crystal & system & theory & remark & result \\
\hline
interstitial fluorine in amorphous indium gallium zinc oxide (In:Ga:Zn = 1:4:1) & q = -1, Ga–F–In bridging fluoride, 1.90 Å to Ga and 2.19 Å to In & r²SCAN & a learned potential made the glass & largest harmonic vibrational wavenumber with only the defect atoms free to move 440 cm⁻¹; Bader charge q_Bader of that F -0.78 e \\
a Si vacancy near the interface of SiO2 on Si(111) & 4.0 Å into the Si from interface 1, at a site bonded to 4 Si & HSE & one site in one model; one charge is only metastable; a nearby site is lower; a lower state of another sort isn't counted; this method missed its lab check & vertical charge transition level above the Si VBM (charge +1 → 0) 0.16 eV; Franck-Condon relaxation energy in charge state 0 after the vertical transition from +1 0.33 eV; configuration coordinate displacement ΔQ for the +1/0 transition 5.5 amu^½ Å \\
4H-carborundum & Mg–vacancy defect pair (Mg_Si–V_C), most stable configuration of each charge state & DD-r²SCAN & not checked against measurements & lowest principal elastic dipole moment at charge 0 (positive sign: defect expands the lattice) 5.6 eV; second-largest principal component of the elastic dipole tensor for charge state 0 (positive if the defect expands the lattice) 5.8 eV; largest principal value of the elastic dipole tensor in charge state 0 (positive for lattice expansion) 7.6 eV \\
gaseous PtCpMe3 & name: (cyclopentadienyl)trimethylplatinum & r²SCAN-D4//ωB97X-D3(BJ) & not checked against measurements & vertical IP 7.73 eV; adiabatic ionization energy (AIE) 7.45 eV; adiabatic electron affinity including structural rearrangement of the anion 0.42 eV; vertical detachment energy (VDE) of the structurally rearranged anion 2.52 eV \\